Q: What does PBE0-D3(BJ)//ωB97X-D3(BJ) give for gaseous Ta(O)Me (name: methyloxotantalum) (remark: not checked against measurements)?
A: The vertical ionization energy is 7.39 eV, the adiabatic ionization energy is 7.27 eV, the E(neutral) − E(anion) with both at the neutral equilibrium geometry is 1.09 eV and the adiabatic electron affinity (EA_a) is 1.17 eV.

Task: estimate the rev-vdW-DF2 result for B–N bond cleavage in adsorbed BN on Mo(110), leaving B* and N*.
Answer: d(B–N) at the transition state for the bond being cleaved 2.14 angstrom, TS imaginary mode frequency with a frozen slab (absolute value) 308 cm-1, Bader charge on the adsorbate in the transition state (net) -1.59 e and ZPE correction to the forward barrier -0.07 eV